DFT results

When an oxygen substitutional on nitrogen in Be1 Ca2 N2 in I4/mmm, No. 139 (1 out of 10) is calculated with DFT-r2SCAN (remark: doubtful), the total spin moment ms of the cell is 0.291 μ_B and the maximum site-projected spin moment is 0.008 μ_B.